Computed values

uncovered (111) face of copper, surface Cu atom (bonded to 9 Cu, and to O of the adsorbate; level with the adsorbate-free surface's top heavy atom; one of 3 alike) beside intact adsorbed SO2, 1.14 nm⁻² coverage by r²SCAN ΔSCF on r²SCAN+rVV10 geometries -> binding energy E_b of the copper 2p3/2 level with respect to the Fermi energy after calibration to one experimental line 932.49 eV, Cu 2p3/2 chemical shift referenced to the substrate's own Cu 2p3/2 line -0.32 eV, initial-state Cu 2p3/2 chemical shift referenced to the substrate signal -0.34 eV, ΔBE_final(Cu 2p3/2) vs. substrate peak 0.02 eV